Calculated properties

According to r²SCAN, PtAgCu2 (space group P2) (remark: doubtful: it includes the strain energy of another functional's geometry) has a ΔEf of -0.01 eV atom⁻¹.